Formula  System  Method  Nearest-neighbour distance d_NN of Pt (neighbour: Si), charge -3 [angstrom]  Nearest-neighbour distance d_NN of Pt (neighbour: Si), charge -4 [angstrom]
zircon-type ZrSiO4  platinum in an interstitial position  r²SCAN  2.21  2.33